First-principles data

Within vdW-DF-cx, 3R-molybdenum(IV) selenide (R3m) (+2.4% biaxial strain in the (0001) plane) is found to have a volume of 21.1 Å³/atom.